First-principles data

[DFT-r2SCAN] Sr₂Ga₅Al₃ (space group #72): density of states at the Fermi energy = 0.21 per eV per atom
[r2SCAN+rVV10] RaAgAmS₃ (space group #12): density of states at the Fermi energy = 0.38 per eV per atom
[DFT-r2SCAN] Pd2Cu5Au (space group I4/mmm): density of states at the Fermi energy = 0.29 per eV per atom
[DFT-r2SCAN] CaCuAu4 (space group C2/m): density of states at the Fermi energy = 0.25 per eV per atom
[DFT-r2SCAN] Hf₂Pd₃Pt₃ (space group #47): density of states at the Fermi energy = 0.092 per eV per atom
[DFT-r2SCAN] ScCo₄Ge₂ (space group #136): density of states at the Fermi energy = 0.65 per eV per atom
[DFT-r2SCAN] Hf₅Ru₄Au (space group #123): density of states at the Fermi energy = 0.32 per eV per atom
[DFT-r2SCAN] Nb₁₄RhSn (space group #65): density of states at the Fermi energy = 0.92 per eV per atom
[DFT-r2SCAN] FeCoNi6 (space group P4/mmm): density of states at the Fermi energy = 0.91 per eV per atom
[DFT-r2SCAN] Sr2AgO3 (space group Immm): density of states at the Fermi energy = 0.10 per eV per atom
[r2SCAN+rVV10] CuInZrTe3 (space group Cmcm): density of states at the Fermi energy = 0.036 per eV per atom
[DFT-r2SCAN] VCu₄Au₅ (space group #123): density of states at the Fermi energy = 0.37 per eV per atom
[DFT-r2SCAN] La₂PdSn₂ (space group #12): density of states at the Fermi energy = 0.58 per eV per atom
[DFT-r2SCAN] Ca₄GaBi (space group #15): density of states at the Fermi energy = 0.18 per eV per atom
[DFT-r2SCAN] ThPuP₂ (space group #166): density of states at the Fermi energy = 0.23 per eV per atom
[DFT-r2SCAN] Sc₃Au₂Al₃ (space group #189): density of states at the Fermi energy = 0.48 per eV per atom
[r2SCAN+rVV10] LiTl3Sb2Se6 (space group C2/m): density of states at the Fermi energy = 0.39 per eV per atom
[DFT-r2SCAN] Ti₂FeNi (space group #225): density of states at the Fermi energy = 1.13 per eV per atom
[DFT-r2SCAN] YbYAgS₃ (space group #12): density of states at the Fermi energy = 0.41 per eV per atom
[DFT-r2SCAN] NiRh₂ (space group #71): density of states at the Fermi energy = 1.39 per eV per atom
[DFT-r2SCAN] CaAuInAl (space group #12): density of states at the Fermi energy = 0.30 per eV per atom
[DFT-r2SCAN] CaPtSn (space group #62): density of states at the Fermi energy = 0.38 per eV per atom
[DFT-r2SCAN] Ti6Ru7Al16 (space group Fm-3m): density of states at the Fermi energy = 0.57 per eV per atom
[DFT-r2SCAN] Sc₈IrAu₂ (space group #12): density of states at the Fermi energy = 0.36 per eV per atom
[DFT-r2SCAN] Ba2RhPt3Ge4 (space group P-4m2): density of states at the Fermi energy = 0.57 per eV per atom
[DFT-r2SCAN] Ba₂MgPt₃Sn₄ (space group #115): density of states at the Fermi energy = 0.45 per eV per atom
[DFT-r2SCAN] cubic perovskite CsEuF₃: density of states at the Fermi energy = 0.13 per eV per atom
[DFT-r2SCAN] CaCu₂Sb₂ (space group #139): density of states at the Fermi energy = 0.42 per eV per atom
[DFT-r2SCAN] Ba₂SrZn₆ (space group #191): density of states at the Fermi energy = 0.69 per eV per atom
[DFT-r2SCAN] Mn₂Fe (space group #15): density of states at the Fermi energy = 0.61 per eV per atom
[r2SCAN+U] FeSb2O6 (space group P42/mnm): density of states at the Fermi energy = 0.019 per eV per atom
[DFT-r2SCAN] Mg₃CuGa₃ (space group #12): density of states at the Fermi energy = 0.31 per eV per atom